With DFT-r2SCAN, we obtain for monoclinic Ag-Ga-Al compound Ag8Ga2Al3 in C2/m an absorption cross section per unit volume of a small sphere in water from 400 to 700 nm of 13 μm²/μm³ and an absorption cross section per unit volume of a small sphere in water from 700 to 1350 nm of 3.9 μm²/μm³.
With r2SCAN+rVV10 shifted to the HSE06 gap, we obtain for tetragonal rubidium sodium magnesium arsenide (RbNaMg2As2) in P4mm a n(E ⊥ c) at 589 nm of 2.94 and a RI at 589 nm (along c) of 3.19.
With DFT-r2SCAN, we obtain for BaAgF6 in P-1 a DOS effective mass md* of the conduction band of 9.7 m_e, a Nc at 300 K of 7.6e+20 cm^-3, an energy of the next same-spin conduction band above the lowest conduction band of 0.29 eV, an effective mass (holes) of 25 m_e, a hole density-of-states effective mass of 21 m_e and a VB effective density of states at 300 K of 2.4e+21 cm^-3.
With DFT-r2SCAN, we obtain for CsCl-type SmCd in Pm-3m a shear modulus G of 22.2 GPa, a Young modulus of 58.8 GPa, a Poisson's ratio (μ) of 0.33, a crystallographic density Dx of 8.00 g/cm^3, a bulk modulus of 56.2 GPa and a Ranganathan–Ostoja-Starzewski anisotropy index of 2.3.
With r2SCAN + SOC, we obtain for cubic molybdenum manganese carbide (Mo6Mn6C) in Fd-3m an orbital moment μL of Mo for spins parallel to the a axis of -0.006 μB.
Calculations on monoclinic palladium rhodium oxide (PdRhO4) in P2_1/c with DFT-r2SCAN yield a resistivity × MFP, worst axis of 173 ×10⁻¹⁶ Ω m² and a degree of transport spin polarisation of -100 %.
Calculations on LiYbP4O12 in C2/c with DFT-r2SCAN yield a magnetic moment at the Yb site of 0.96 μB.
With r2SCAN+rVV10, we obtain for K3LiSe2 in Ibam a formation energy relative to the convex hull of 59 meV/atom, an E_coh per atom of 2.93 eV/atom and a crystallographic density Dx of 2.60 g/cm^3.